DFT results

short-circuited Pt(111)/Hf₀.₅Zr₀.₅O₂(111)/Pt(111) capacitor with the film in the ferroelectric Pca2_1 phase, 6 cation planes thick, ordered alloy, fcc Pt strained to fit the film, abrupt single-domain model, polarization counted from cubic fluorite, with Si in place of all the outermost cations at its top interface, polarized toward the top interface, at the interface that the polarization points toward by r2SCAN+rVV10 (remark: not checked against measurements; an electrode reconstructed; the film reconstructed here) → 2D density of O(film)···Pt(electrode) close contacts 6.6 per nm², min. contact length (film O to electrode Pt) 2.10 Å, mean contact distance d(O_film–Pt_electrode) 2.14 Å, 2D density of Si(film)···Pt(electrode) close contacts 4.4 per nm², min. contact length (film Si to electrode Pt) 2.26 Å, mean contact distance d(Si_film–Pt_electrode) 2.27 Å